Calculated properties

HISS run on tetragonal Co4NiSc5 (space group P4/mmm, #123), +0.8% axial strain in the [100] direction finished: calculated band gap = 0.0 eV
PBEsol run on tetragonal ordered In0.5Al0.5Se (space group I4/mcm, #140) finished: calculated band gap = 0.0 eV
HSE06 run on tetragonal ordered Ba0.8Sr0.2O (space group I4/m, #87), applied [110]–[001] shear of +2.25% finished: calculated band gap = 3.5 eV
TASK run on Rb2CuAuC4 (space group Pmmm), at 1 GPa finished: calculated band gap = 2.5 eV
r²SCAN run on cubic GeLuNi4 (space group F-43m, #216), in the unit cell of LuNi4Sn finished: calculated band gap = 0.0 eV
HSE06 run on rhombohedral ordered In0.25Ga0.75P0.5As0.5 (space group R3m, #160), applied [0001]–[1-100] shear of +1.12% finished: calculated band gap = 1.0 eV
HSE06 run on orthorhombic LaPd4Pt (space group Cmmm, #65) finished: calculated band gap = 0.0 eV
PBEsol run on InGa4P2As3 (space group R3m), +2.4% biaxial strain in the (0001) plane finished: calculated band gap = 0.3 eV
PBEsol run on monoclinic Al2O7Si2 (space group C2/m, #12) finished: calculated band gap = 5.3 eV
LDA run on tetragonal GeIn4Sb2Se (space group I-42m, #121), in the unit cell of In4GeSb2Te finished: calculated band gap = 0.0 eV
GW (G0W0 from PBEsol) run on wurtzite CdSe (space group P63mc), +2% uniaxial strain along [1-100] finished: calculated band gap = 1.2 eV [experimental value: unstrained CdSe (hexagonal, P63mc): band gap 1.75 eV]
HSE06 run on hexagonal CaOTeZn (space group P63mc, #186) finished: calculated band gap = 2.4 eV
HSE06 run on tetragonal ordered Cd0.5Hg0.5S (space group I-42d, #122) finished: calculated band gap = 1.2 eV
HSE06 run on orthorhombic Bi2S2Se (space group Immm, #71) finished: calculated band gap = 1.3 eV
HSE06 run on SrCa2Cd (space group P4mm) finished: calculated band gap = 0.0 eV
HISS run on tetragonal Au2MgSnTe4 (space group I-4, #82), in the unit cell of MgAg2SnTe4 finished: calculated band gap = 0.4 eV
r2SCAN+D3(BJ)-ATM run on In3AlAs4 (space group P3m1), -0.75% biaxial strain in the (0001) plane finished: calculated band gap = 0.6 eV
rVV10 run on PbGe12Si3 (space group P3m1) finished: calculated band gap = 0.0 eV
vdW-DF-cx run on CoTiNi2N (space group P4/mmm), on the lattice of CoPtNi2N finished: calculated band gap = 0.0 eV
r²SCAN run on Zn3MoN4 (space group Pmn21), -1% biaxial strain in the (001) plane finished: calculated band gap = 2.4 eV
HSEsol+SOC run on Hg2PdCu3 (space group P-3m1) finished: calculated band gap = 0.0 eV
HSE06 run on Ti2PtRhCu2Al2 (space group P-4m2) finished: calculated band gap = 0.0 eV
rVV10 run on ZnN6 (space group P21/c), +1.5% uniaxial strain along [010], other dimensions held finished: calculated band gap = 3.3 eV
HSE06 run on rhombohedral Ba4OSe3 (space group R-3m, #166) finished: calculated band gap = 2.8 eV